Within r²SCAN, YZrNi₈B₂ in P6/mmm, hexagonal is found to have a plasma frequency of 3.37 eV, a rms Fermi velocity of 3.09 ×10⁵ m/s, a resistivity times mean free path of 15.2 ×10⁻¹⁶ Ω m², a lowest plasma frequency of 2.60 eV, a highest plasma frequency of 4.53 eV and a resistivity times mean free path along best axis of 9.36 ×10⁻¹⁶ Ω m².
Within r²SCAN, CuSeF in P2/m, monoclinic is found to have a plasma frequency of 2.17 eV, a rms Fermi velocity of 2.62 ×10⁵ m/s, a resistivity times mean free path of 30.9 ×10⁻¹⁶ Ω m², a lowest plasma frequency of 1.75 eV, a highest plasma frequency of 2.38 eV and a resistivity times mean free path along best axis of 25.3 ×10⁻¹⁶ Ω m².
Within r²SCAN, BaLaCu₂Ge₂ in P3̄m1, trigonal is found to have a plasma frequency of 3.24 eV, a rms Fermi velocity of 4.93 ×10⁵ m/s, a resistivity times mean free path of 25.3 ×10⁻¹⁶ Ω m², a lowest plasma frequency of 1.00 eV, a highest plasma frequency of 3.90 eV and a resistivity times mean free path along best axis of 17.7 ×10⁻¹⁶ Ω m².
Within r²SCAN, MgCu₂Au₈ in C2/m, monoclinic is found to have a plasma frequency of 7.15 eV, a rms Fermi velocity of 10.7 ×10⁵ m/s, a resistivity times mean free path of 10.7 ×10⁻¹⁶ Ω m², a lowest plasma frequency of 6.94 eV, a highest plasma frequency of 7.49 eV and a resistivity times mean free path along best axis of 9.97 ×10⁻¹⁶ Ω m².
Ni₂PdZn₈ in Cmmm, orthorhombic was studied in r²SCAN, where its plasma frequency equals 6.34 eV, its rms Fermi velocity equals 7.64 ×10⁵ m/s, its resistivity times mean free path equals 9.84 ×10⁻¹⁶ Ω m², its lowest plasma frequency equals 6.08 eV, its highest plasma frequency equals 6.76 eV and its resistivity times mean free path along best axis equals 8.93 ×10⁻¹⁶ Ω m².
HfVInC in P6₃mc, hexagonal was studied in r²SCAN, where its plasma frequency equals 2.66 eV, its rms Fermi velocity equals 3.10 ×10⁵ m/s, its resistivity times mean free path equals 24.6 ×10⁻¹⁶ Ω m², its lowest plasma frequency equals 1.24 eV, its highest plasma frequency equals 3.14 eV and its resistivity times mean free path along best axis equals 17.9 ×10⁻¹⁶ Ω m².
Sr2Ag3Ga4Al in P-4m2 was studied in r²SCAN, where its plasma frequency equals 5.25 eV, its rms Fermi velocity equals 7.47 ×10⁵ m/s, its resistivity times mean free path equals 13.8 ×10⁻¹⁶ Ω m², its lowest plasma frequency equals 3.95 eV, its highest plasma frequency equals 5.79 eV and its resistivity times mean free path along best axis equals 11.1 ×10⁻¹⁶ Ω m².
Within r²SCAN, Ca2Pt3InAl4 in P-4m2 is found to have a plasma frequency of 5.12 eV, a rms Fermi velocity of 6.56 ×10⁵ m/s, a resistivity times mean free path of 12.5 ×10⁻¹⁶ Ω m², a lowest plasma frequency of 3.51 eV, a highest plasma frequency of 5.76 eV and a resistivity times mean free path along best axis of 9.89 ×10⁻¹⁶ Ω m².
Sr₃Mg₂Zn₄ in C2/m, monoclinic was studied in r²SCAN, where its plasma frequency equals 3.37 eV, its rms Fermi velocity equals 4.23 ×10⁵ m/s, its resistivity times mean free path equals 20.5 ×10⁻¹⁶ Ω m², its lowest plasma frequency equals 2.38 eV, its highest plasma frequency equals 4.23 eV and its resistivity times mean free path along best axis equals 13.9 ×10⁻¹⁶ Ω m².
Within r²SCAN, La5Y2In in Fmm2 is found to have a plasma frequency of 1.94 eV, a rms Fermi velocity of 1.78 ×10⁵ m/s, a resistivity times mean free path of 25.0 ×10⁻¹⁶ Ω m², a lowest plasma frequency of 1.59 eV, a highest plasma frequency of 2.10 eV and a resistivity times mean free path along best axis of 21.4 ×10⁻¹⁶ Ω m².
Sr₂Pd₅Ge₄ in Cmce, orthorhombic was studied in r²SCAN, where its plasma frequency equals 2.65 eV, its rms Fermi velocity equals 3.72 ×10⁵ m/s, its resistivity times mean free path equals 27.7 ×10⁻¹⁶ Ω m², its lowest plasma frequency equals 2.11 eV, its highest plasma frequency equals 3.28 eV and its resistivity times mean free path along best axis equals 19.0 ×10⁻¹⁶ Ω m².
Within r²SCAN, NiFe₂Se₄ in Cm, monoclinic is found to have a plasma frequency of 2.22 eV, a rms Fermi velocity of 2.88 ×10⁵ m/s, a resistivity times mean free path of 32.8 ×10⁻¹⁶ Ω m², a lowest plasma frequency of 1.93 eV, a highest plasma frequency of 2.50 eV and a resistivity times mean free path along best axis of 25.1 ×10⁻¹⁶ Ω m².
Ca₂MgCu₂ in C2/c, monoclinic was studied in r²SCAN, where its plasma frequency equals 4.28 eV, its rms Fermi velocity equals 5.47 ×10⁵ m/s, its resistivity times mean free path equals 16.1 ×10⁻¹⁶ Ω m², its lowest plasma frequency equals 3.99 eV, its highest plasma frequency equals 4.72 eV and its resistivity times mean free path along best axis equals 14.0 ×10⁻¹⁶ Ω m².
K₃AgTe₄ in Immm, orthorhombic was studied in r²SCAN+rVV10, where its plasma frequency equals 4.16 eV, its rms Fermi velocity equals 9.36 ×10⁵ m/s, its resistivity times mean free path equals 30.8 ×10⁻¹⁶ Ω m², its lowest plasma frequency equals 0.25 eV, its highest plasma frequency equals 7.17 eV and its resistivity times mean free path along best axis equals 10.6 ×10⁻¹⁶ Ω m².
La₃Au₄Si₂ in C2/m, monoclinic was studied in r²SCAN, where its plasma frequency equals 2.84 eV, its rms Fermi velocity equals 4.86 ×10⁵ m/s, its resistivity times mean free path equals 33.2 ×10⁻¹⁶ Ω m², its lowest plasma frequency equals 2.00 eV, its highest plasma frequency equals 3.41 eV and its resistivity times mean free path along best axis equals 25.1 ×10⁻¹⁶ Ω m².
NbVRhPt in Pmmm, orthorhombic was studied in r²SCAN, where its plasma frequency equals 4.36 eV, its rms Fermi velocity equals 4.14 ×10⁵ m/s, its resistivity times mean free path equals 11.6 ×10⁻¹⁶ Ω m², its lowest plasma frequency equals 4.13 eV, its highest plasma frequency equals 4.65 eV and its resistivity times mean free path along best axis equals 9.60 ×10⁻¹⁶ Ω m².
ScZr5 in P-62m was studied in r²SCAN, where its plasma frequency equals 3.10 eV, its rms Fermi velocity equals 3.66 ×10⁵ m/s, its resistivity times mean free path equals 20.6 ×10⁻¹⁶ Ω m², its lowest plasma frequency equals 2.78 eV, its highest plasma frequency equals 3.25 eV and its resistivity times mean free path along best axis equals 20.0 ×10⁻¹⁶ Ω m².
Within r²SCAN, Ce2ReAl3 in P63/mmc is found to have a plasma frequency of 1.77 eV, a rms Fermi velocity of 1.94 ×10⁵ m/s, a resistivity times mean free path of 34.8 ×10⁻¹⁶ Ω m², a lowest plasma frequency of 1.46 eV, a highest plasma frequency of 1.90 eV and a resistivity times mean free path along best axis of 30.3 ×10⁻¹⁶ Ω m².
Within r²SCAN, BaLaMg2Ru in P4/mmm is found to have a plasma frequency of 4.20 eV, a rms Fermi velocity of 5.12 ×10⁵ m/s, a resistivity times mean free path of 15.0 ×10⁻¹⁶ Ω m², a lowest plasma frequency of 3.65 eV, a highest plasma frequency of 5.13 eV and a resistivity times mean free path along best axis of 10.4 ×10⁻¹⁶ Ω m².
Rh5Ir4 in I4/mmm was studied in r²SCAN, where its plasma frequency equals 7.81 eV, its rms Fermi velocity equals 5.68 ×10⁵ m/s, its resistivity times mean free path equals 4.95 ×10⁻¹⁶ Ω m², its lowest plasma frequency equals 7.77 eV, its highest plasma frequency equals 7.89 eV and its resistivity times mean free path along best axis equals 4.72 ×10⁻¹⁶ Ω m².
PaNi2H6 in P6/mmm was studied in r²SCAN, where its plasma frequency equals 2.91 eV, its rms Fermi velocity equals 3.53 ×10⁵ m/s, its resistivity times mean free path equals 23.0 ×10⁻¹⁶ Ω m², its lowest plasma frequency equals 2.55 eV, its highest plasma frequency equals 3.52 eV and its resistivity times mean free path along best axis equals 14.0 ×10⁻¹⁶ Ω m².
Within r²SCAN, AgBiO₃ in Cmmm, orthorhombic is found to have a plasma frequency of 2.25 eV, a rms Fermi velocity of 3.82 ×10⁵ m/s, a resistivity times mean free path of 38.3 ×10⁻¹⁶ Ω m², a lowest plasma frequency of 1.97 eV, a highest plasma frequency of 2.42 eV and a resistivity times mean free path along best axis of 33.4 ×10⁻¹⁶ Ω m².
Within r²SCAN, MnNi₈Al₂ in C2/m, monoclinic is found to have a plasma frequency of 4.46 eV, a rms Fermi velocity of 3.68 ×10⁵ m/s, a resistivity times mean free path of 11.6 ×10⁻¹⁶ Ω m², a lowest plasma frequency of 4.24 eV, a highest plasma frequency of 4.71 eV and a resistivity times mean free path along best axis of 10.1 ×10⁻¹⁶ Ω m².
TaNiRuPt in Pmmm, orthorhombic was studied in r²SCAN, where its plasma frequency equals 3.95 eV, its rms Fermi velocity equals 4.78 ×10⁵ m/s, its resistivity times mean free path equals 17.0 ×10⁻¹⁶ Ω m², its lowest plasma frequency equals 3.21 eV, its highest plasma frequency equals 4.93 eV and its resistivity times mean free path along best axis equals 11.6 ×10⁻¹⁶ Ω m².